First-principles data

Compound  Symmetry  Case  Theory  Remark  Result
MoSi2  I4/mmm  Zr on Si's site, rich limits set by the pure elements or spontaneous vacancies, ignoring other compounds  RPBE on r2SCAN geometries  not checked against measurements; may not be converged with the cell's size  heat of solution of bulk zirconium at the Mo-rich limit 1.23 eV; heat of solution of bulk zirconium at the Si-rich limit 1.92 eV
IrSi  Pnma  Zn on Ir's site  r²SCAN  not checked against measurements  dissolution energy of Zn with elemental bulk Zn and Ir as reference states 0.97 eV
Al3 Ru2  No. 139  Be substituting for Al (BeAl), most stable of the symmetry-inequivalent sites  RPBE on r2SCAN geometries  not checked against measurements  dissolution energy of Be with elemental bulk Be and Al as reference states 0.81 eV
Pd2 Si1  No. 189  In substituting for Si (InSi), most stable of the symmetry-inequivalent sites  optB86b-vdW on r2SCAN geometries  not checked against measurements  dissolution energy of In with elemental bulk In and Si as reference states 0.62 eV
N1 Ta2  No. 162  V_N–C complex, minimum-energy N site, C bound to 6 Ta, vacancy formation energy included, C source diamond, removed N relative to the element  RPBE on rescaled r2SCAN geometries  not checked against measurements  solution energy without ZPE correction 0.25 eV
Zr  No. 194  interstitial Ir (Ir<sub>i</sub>)  PBEsol on r2SCAN geometries  not checked against measurements  dissolution energy of Ir, referenced to bulk Ir 0.28 eV
N1 Ti1  No. 225  Sc substituting for Ti (ScTi)  optB86b-vdW on r2SCAN geometries  not checked against measurements  dissolution energy of Sc with elemental bulk Sc and Ti as reference states -0.32 eV
C1 N1 Ti2  No. 141  Na substituting for Ti (NaTi), atomically ordered alloy  PBEsol on r2SCAN geometries  not checked against measurements  dissolution energy of Na with elemental bulk Na and Ti as reference states 5.25 eV
Ni1 Si2  No. 225  Mn substituting for Si (MnSi), element-rich limits at μ<sub>i</sub> = μ<sub>i</sub>(pure element) or where a vacancy formation energy reaches zero, other compounds neglected  PBEsol on r2SCAN geometries  not checked against measurements  heat of solution of bulk manganese at the Ni-rich limit -0.51 eV; heat of solution of bulk manganese at the Si-rich limit 0.17 eV
C1 Zr1  No. 225  Rh substituting for Zr (RhZr), element-rich limits at μ<sub>i</sub> = μ<sub>i</sub>(pure element) or where a vacancy formation energy reaches zero, other compounds neglected  optB86b-vdW on r2SCAN geometries  not checked against measurements  heat of solution of bulk rhodium at the Zr-rich limit 3.68 eV; heat of solution of bulk rhodium at the C-rich limit 2.50 eV
Mo1 P1  No. 187  V_Mo–B complex, B coordination: 3 P + 3 Mo, vacancy E<sub>f</sub> included, B ref.: B<sub>2</sub>H<sub>6</sub> with H<sub>2</sub> evolved, Mo ref.: pure element  RPBE on rescaled r2SCAN geometries  not checked against measurements  solution energy without ZPE correction 3.83 eV; energy of solution corrected for zero-point vibrations using r2SCAN frequencies 3.50 eV
W  Pm-3n  C trapped at a vacancy, the lowest of the inequivalent W sites, C next to 6 W, including the vacancy's formation, C taken from CH4 with release of H2  r²SCAN  not checked against measurements  solution energy without ZPE correction 5.24 eV; solution energy E<sub>sol</sub> including zero-point energy 4.65 eV
Ti  No. 194  one chlorine atom captured by a single vacancy, Cl adjacent to 5 Ti, relative to the vacancy-free host and Cl<sub>2</sub> gas  RPBE on rescaled r2SCAN geometries  not checked against measurements  solution energy without ZPE correction 0.92 eV; energy of solution corrected for zero-point vibrations using r2SCAN frequencies 0.95 eV
Si2 Ti1  No. 63  In substituting for Ti (InTi), element-rich limits at μ<sub>i</sub> = μ<sub>i</sub>(pure element) or where a vacancy formation energy reaches zero, other compounds neglected  optB86b-vdW on r2SCAN geometries  not checked against measurements  heat of solution of bulk indium at the Ti-rich limit 5.64 eV; heat of solution of bulk indium at the Si-rich limit 3.95 eV
Al1 Os1  No. 221  Ti substituting for Os (TiOs), element-rich limits at μ<sub>i</sub> = μ<sub>i</sub>(pure element) or where a vacancy formation energy reaches zero, other compounds neglected  r²SCAN  not checked against measurements  heat of solution of bulk titanium at the Os-rich limit -0.26 eV; heat of solution of bulk titanium at the Al-rich limit -1.14 eV
zinc interstitial in amorphous Ru<sub>37</sub>Ta<sub>37</sub>N<sub>26</sub>  -  relaxed from the largest voids, site-averaged  r²SCAN  not checked against measurements; a learned potential made the glass  E<sub>sol</sub> (ref. bulk Zn) 1.17 eV
Rh1 Si1  No. 62  interstitial Br (Br<sub>i</sub>), preferred site, Br from HBr with H<sub>2</sub> evolution  RPBE on rescaled r2SCAN geometries  not checked against measurements; the lowest interstitial has a host atom off its site, which may take a high barrier to reach; the small cell strains the interstitial, raising its energy  solution energy without ZPE correction 6.22 eV; energy of solution corrected for zero-point vibrations using r2SCAN frequencies 6.22 eV
N1 Ta1  No. 187  Hf substituting for Ta (HfTa), element-rich limits at μ<sub>i</sub> = μ<sub>i</sub>(pure element) or where a vacancy formation energy reaches zero, other compounds neglected  RPBE on r2SCAN geometries  not checked against measurements  heat of solution of bulk hafnium at the Ta-rich limit -0.32 eV; heat of solution of bulk hafnium at the N-rich limit -2.21 eV
Al1 N1 Ti2  No. 194  Ag substituting for Al (AgAl)  RPBE on r2SCAN geometries  not checked against measurements  dissolution energy of Ag with elemental bulk Ag and Al as reference states 1.06 eV
glassy SnO<sub>2</sub>  -  one triplet O2 molecule, site of lowest insertion energy in one supercell, nearest atom of the unperturbed glass 1.28 Å from its center, tightest contact O–O 2.34 Å  r2SCAN on r2SCAN+rVV10 geometries  not checked against measurements; a learned potential made the glass; bonds of the glass change; the search can miss sites where the gas takes an electron or reacts  binding energy of the dissolved species in the host (free gas as zero, negative if bound) 1.34 eV
interstitial metal atom, Fe, in a-SiN:H with hydrogen concentration of 20 at.%  -  charge 0 e, most stable site in each amorphous cell, cell-averaged  r2SCAN+rVV10 on r2SCAN geometries  not checked against measurements; the glass is a bond-switching model; the glass settled further in some cells; the guest binds to a flaw of the glass in some cells  E<sub>sol</sub> (ref. bulk Fe) 1.33 eV; solution energy relative to a free Fe atom -3.56 eV
an extra Co atom in amorphous As2Se3  -  charge +2, Fermi level at mid-gap, mean over cells' lowest sites  DD-PBE0 on r2SCAN geometries  not checked against measurements; a learned potential made the glass; the guest binds to a flaw of the glass in some cells  solution energy relative to a free Co atom -3.52 eV
glassy MgSiO<sub>3</sub>  -  one Ne atom, site of lowest insertion energy in one supercell, nearest atom of the unperturbed glass 2.51 Å from its center, tightest contact Ne–O 2.68 Å  r2SCAN on r2SCAN+rVV10 geometries  not checked against measurements; a learned potential made the glass  binding energy of the dissolved species in the host (free gas as zero, negative if bound) 0.08 eV
C1 W1  No. 187  interstitial Ga (Ga<sub>i</sub>)  r²SCAN  not checked against measurements  dissolution energy of Ga, referenced to bulk Ga 8.02 eV